{"compound": "intermediate in the aqueous cleavage of the Si-O bond of Si(CH3)2(OH)-OH (a cluster model of a low-k organosilicate) by OH⁻", "system": "3 further explicit waters, etchant at 1 mol/L, associative path; at this point: adduct", "method": "B3LYP-D4/C-PCM", "silicon–oxygen separation along the bond to the leaving group [Å]": 1.861}
{"compound": "second transition state in the aqueous cleavage of the Si-O bond of Si(OH)2-O in the ring Si(OH)2O(SiH2O)3 (a cluster model of SiO2) by H3PO4 with H3O⁺", "system": "3 further explicit waters, etchant at 1 mol/L, its parts already together, associative path; at this point: H transfer", "method": "B3LYP-D4/C-PCM", "silicon–oxygen separation along the bond to the leaving group [Å]": 1.645, "imaginary-mode frequency νi (magnitude) [cm-1]": 523}
{"compound": "first intermediate in the cleavage of the Si–O bond of the SiO2 cluster model SiF3-OSiH3 by HF2⁻ in water", "system": "2 further explicit waters, etchant at 1 mol/L, associative path; at this point: adduct", "method": "B3LYP-D4/C-PCM", "silicon–oxygen separation along the bond to the leaving group [Å]": 1.663}
{"compound": "the third transition state in the aqueous cleavage of the Si-O bond of Si(OH)2-O in the ring Si(OH)2O(SiH2O)4 (a cluster model of SiO2) by HF with H3PO4", "system": "3 further explicit waters, etchant at 1 mol/L, its parts already together, associative path; at this point: Si-O breaks", "method": "B3LYP-D4/C-PCM", "silicon–oxygen separation along the bond to the leaving group [Å]": 2.278, "imaginary-mode frequency νi (magnitude) [cm-1]": 126}
{"compound": "second transition state in the aqueous cleavage of the Si-O bond of SiF-O at a corner of the prism Si6O9, on the edge between its two triangles, whose other corners bear H (a cluster model of SiO2) by HF with H3O⁺", "system": "3 further explicit waters, etchant at 1 mol/L, its parts already together, associative path; at this point: Si-O breaks and H transfer", "method": "B3LYP-D4/C-PCM", "silicon–oxygen separation along the bond to the leaving group [Å]": 2.156, "imaginary-mode frequency νi (magnitude) [cm-1]": 95}
{"compound": "third intermediate, aqueous hydrolysis of Si-O in Si(OH)2F-OSiH3 (cluster model of SiO2)", "system": "2 further explicit waters, in pure water, associative path; at this point: adduct", "method": "B3LYP-D4/C-PCM", "silicon–oxygen separation along the bond to the leaving group [Å]": 1.887}
{"compound": "second transition state in the aqueous cleavage of the Si-O bond of Si(OH)3-OH by H3PO4", "system": "1 further explicit water, etchant at 1 mol/L, associative path; at this point: H transfer", "method": "B3LYP-D4/C-PCM", "silicon–oxygen separation along the bond to the leaving group [Å]": 1.748, "imaginary-mode frequency νi (magnitude) [cm-1]": 271}
{"compound": "second transition state for cleavage of the Si–O bond in the SiO2 cluster model Si(OSiH3)(OH)F-OSiH3 by H2PO4⁻ in water", "system": "3 further explicit waters, etchant at 1 mol/L, associative path; at this point: Si-O breaks and H transfer", "method": "B3LYP-D4/C-PCM", "silicon–oxygen separation along the bond to the leaving group [Å]": 1.926, "imaginary-mode frequency νi (magnitude) [cm-1]": 324}
{"compound": "the second intermediate in the aqueous cleavage of the Si-O bond of Si(OH)3-OSiH3 (a cluster model of SiO2) by acid hydrolysis with H3O⁺", "system": "4 further explicit waters, etchant at 1 mol/L, associative path; at this point: adduct", "method": "B3LYP-D4/C-PCM", "silicon–oxygen separation along the bond to the leaving group [Å]": 1.844}
{"compound": "second transition state for cleavage of the Si–O bond in the SiO2 cluster model SiF3-OSiH3 by OH⁻ in water", "system": "1 further explicit water, etchant at 1 mol/L, associative path; at this point: Si-O breaks and H transfer", "method": "B3LYP-D4/C-PCM", "silicon–oxygen separation along the bond to the leaving group [Å]": 2.589, "imaginary-mode frequency νi (magnitude) [cm-1]": 180}
{"compound": "third transition state in the aqueous cleavage of the Si-O bond of Si(OH)3-OH by H3PO4", "system": "4 further explicit waters, etchant at 1 mol/L, associative path; at this point: Si-O breaks", "method": "B3LYP-D4/C-PCM", "silicon–oxygen separation along the bond to the leaving group [Å]": 2.266, "imaginary-mode frequency νi (magnitude) [cm-1]": 96}
{"compound": "first intermediate in the cleavage of the Si–O bond of the SiO2 cluster model SiF3-OSi(OH)3 by HF2⁻ in water", "system": "2 further explicit waters, etchant at 1 mol/L, associative path; at this point: adduct", "method": "B3LYP-D4/C-PCM", "silicon–oxygen separation along the bond to the leaving group [Å]": 1.647}
{"compound": "first transition state in the aqueous cleavage of the Si-O bond of Si(OH)3-OPO(OH)2 (a cluster model of phosphosilicate glass) by HF with H3PO4", "system": "3 further explicit waters, etchant at 1 mol/L, its parts already together, associative path; at this point: Si-F forms and 2 H transfers", "method": "B3LYP-D4/C-PCM", "silicon–oxygen separation along the bond to the leaving group [Å]": 1.647, "imaginary-mode frequency νi (magnitude) [cm-1]": 172, "bond-forming Si–F distance [Å]": 2.162, "angle between the incoming and leaving groups at the reaction center [deg]": 84}
{"compound": "the intermediate in the aqueous cleavage of the Si-O bond of Si(CH3)(OH)2-OSiH3 (a cluster model of a low-k organosilicate) by F⁻", "system": "4 further explicit waters, etchant at 1 mol/L, associative path; at this point: adduct", "method": "B3LYP-D4/C-PCM", "silicon–oxygen separation along the bond to the leaving group [Å]": 1.809, "Si–F bond distance (new bond) [Å]": 1.765, "entering group–reaction centre–leaving group bond angle [deg]": 172}
{"compound": "the third transition state in the aqueous cleavage of the Si-O bond of Si(OH)2F-OH by HF2⁻ with NH4⁺", "system": "3 further explicit waters, etchant at 1 mol/L, its parts already together, associative path; at this point: Si-O breaks", "method": "B3LYP-D4/C-PCM", "silicon–oxygen separation along the bond to the leaving group [Å]": 2.344, "imaginary-mode frequency νi (magnitude) [cm-1]": 56}
{"compound": "pre-reaction complex of the gas-phase ligand exchange SiH3OCH3 + AlH3 → SiH4 + AlH2(CH3O)", "system": "singlet state", "method": "ωB97X-D3(BJ)", "Si–O distance (bond broken in the reaction) [Å]": 1.70, "Mayer bond order of the reaction's scissile Si–O bond": 0.88, "Al–H distance (bond broken in the reaction) [Å]": 1.61, "Mayer bond order of the reaction's scissile Al–H bond": 0.89, "silicon–hydrogen distance for the bond that the reaction forms [Å]": 2.75, "silicon-hydrogen bond order from Mayer analysis for the bond that the reaction forms": 0.07}